First-principles data

Task: estimate the r²SCAN+rVV10 result for ZrSi2(010) on top of Li2PdO2(001), lattice match 2.
Answer: closest atomic contact across the interface 1.96 Å and dipole-induced potential shift at the interface 0.520 eV

Task: estimate the r²SCAN+rVV10 result for LaRh2(110) on top of MgO(100).
Answer: closest atomic contact across the interface 2.26 Å

Task: estimate the r²SCAN+rVV10 result for SiTe2(0001) on top of AlGaAs2(112) [zincblende (110)], lattice match 3.
Answer: closest atomic contact across the interface 2.61 Å and dipole-induced potential shift at the interface 0.414 eV

Q: What does r²SCAN+rVV10 give for P63/mmc NbSe2(0001) on I4/mmm Ba2ZrS4(001)?
A: The closest atomic contact across the interface is 3.22 Å and the dipole-induced potential shift at the interface is 1.29 eV.